harmonic transition-state theory on RPBE//rev-vdW-DF2 run on step H2O* → OH* + H* on DMBD-precovered Ru(10-15) (1.2 DMBD/nm²), 1.69 nm² cell, dmbd: 2,3-dimethylbutadiene (remark: any barrier to entering the layer is left out) finished: log10 of the reaction probability per collision from the gas (300 °C, if the layer doesn't block it) = -4.2